Simulation summary

At the hybrid DFT (HSE06) level, a two-dimensional crystal of Nb$_{2}$CSSe (remark: doubtful) shows a WF of 5.13 eV.
According to hybrid DFT (HSE06), the (110) surface of WSnS3Se (space group Imm2) (15.3 Å film) has a WF of 5.69 eV.
According to HSEsol, a (110)-oriented surface of MoPt$_{5}$Cu$_{4}$ (space group P4/mmm, tetragonal) (7.8 Å film) has a WF of 5.14 eV.
According to HISS, a (110)-oriented surface of VWSn (space group I4/mmm, tetragonal) (4.5 Å film) (remark: doubtful) has a WF of 4.63 eV.
According to DFT-PBEsol, a (110)-oriented surface of Ca$_{4}$Mg (space group P$\bar{4}$2$_{1}$c, tetragonal) (19.9 Å film) has a WF of 2.69 eV.
According to DFT (r2SCAN), Pb substituting for Cr (next to 2 Br and 4 Te) in a sheet of Cr2Te2BrI (1 in 12) (remark: doubtful) has a WF of 5.78 eV.
According to hybrid DFT (HSE06), a (001)-oriented surface of TiNiSi-type LaPdSn (15.8 Å film) has a WF of 3.03 eV.
At the DFT-PBEsol level, a (001)-oriented surface of AlSn$_{4}$ (space group Ccce, orthorhombic) (13.2 Å film) shows a WF of 4.27 eV.
According to PBEsol+SOC, a (110)-oriented surface of zircon-type gadolinium chromate(V) (5.1 Å film) has a WF of 4.78 eV.
At the DFT (LDA) level, a (010)-oriented film of TaPt$_{2}$Si$_{3}$ (about 9 Å thick (on the ordered crystal's own axes), with Ti for the outermost Ta) shows a WF of 3.92 eV.
According to DFT (r2SCAN), the (110) surface of FeCo2Al3 (space group P4/mmm) (4.0 Å film) (remark: doubtful) has a WF of 4.50 eV.
According to r2SCAN+SOC, a (100)-oriented surface of WMo$_{2}$Al$_{8}$ (space group C2/m, monoclinic) (13.5 Å film) has a WF of 4.08 eV.
According to DFT (r2SCAN), a (100)-oriented surface of SrPd$_{2}$Sb (space group Pnma, orthorhombic) (3.9 Å film) has a WF of 3.38 eV.
At the r2SCAN+D3(BJ) level, the (100) surface of SrPdZnSn2 (space group P4/nmm) (4.5 Å film) shows a WF of 3.90 eV.
At the DFT (LDA) level, a (010)-oriented surface of Zr$_{3}$Ni$_{2}$Si$_{4}$ (space group C2/m, monoclinic) (7.8 Å film) shows a WF of 4.28 eV.
According to DFT-PBEsol, the (100) surface of La4Pd2Ag5 (space group P2/m) (14.8 Å film) has a WF of 3.65 eV.
According to hybrid DFT (HSE06), a (110)-oriented surface of chromium(III) nitride (space group I4/m, tetragonal) (15.9 Å film) has a WF of 4.90 eV.
According to hybrid DFT (HSE06), a (110)-oriented film of NbPt$_{2}$ (about 10 Å thick) (remark: doubtful) has a WF of 4.89 eV.
At the optPBE-vdW level, a two-dimensional crystal of TaSnPt$_{2}$Se$_{8}$ (space group Pm, monoclinic) (1 layer) shows a WF of 5.30 eV.
At the r2SCAN+rVV10 level, a (11$\bar{2}$0)-oriented surface of Sn$_{2}$AsTe (space group R3m, rhombohedral) (8.2 Å film) (remark: doubtful) shows a WF of 4.35 eV.
According to r2SCAN+SOC, a (11$\bar{2}$0)-oriented surface of Pt$_{2}$SnBi (space group P$\bar{6}$m2, hexagonal) (8.5 Å film) has a WF of 4.53 eV.
According to DFT (r2SCAN), a (100)-oriented surface of SnGe$_{7}$C$_{2}$ (space group I$\bar{4}$m2, tetragonal) (5.6 Å film) (remark: doubtful: the cells may differ in a second way, such as a distortion that only some of them made, so their differences needn't come from the stated change) has a WF of 4.93 eV.
According to WC, a (010)-oriented surface of Mg$_{2}$ZnSi (space group Amm2, orthorhombic) (7.8 Å film) has a WF of 3.75 eV.
According to DFT-PBEsol, a (100)-oriented surface of MnCu$_{4}$S$_{5}$ (space group I$\bar{4}$, tetragonal) (8.1 Å film) has a WF of 5.53 eV.